First-principles data

Crystal & Space group & System & Method & Remark & Principal ¹⁷O hyperfine value (smallest in size) [MHz] & Principal ¹⁷O hyperfine value (middle in size) [MHz] & Principal ¹⁷O hyperfine value (largest in size) [MHz] & Core-polarization part of the isotropic ¹⁷O hyperfine coupling [MHz] \\
\hline
ferroelectric orthorhombic hafnium(IV) oxide & - & nitrogen-on-oxygen substitution, charge +2, spin 1/2, on the O site with 3 Hf at a mean 2.10 Å, about C1 symmetry, nucleus: O with 4 Hf at 2.13 to 2.28 Å, 2.49 Å from the atom with the most spin & HSE06 & the electron may be partly the host's own & -3.07 & -3.15 & -11.0 & 1.81 \\
quartz (silicon(IV) oxide) & P3_221 & gold-on-silicon substitution, charge 0, spin 1/2, about C1 symmetry, nucleus: O with 2 Si at 1.61 to 1.62 Å, 6.05 Å from the atom with the most spin & HSE06 & - & 4.76 & 4.80 & -10.8 & 4.23 \\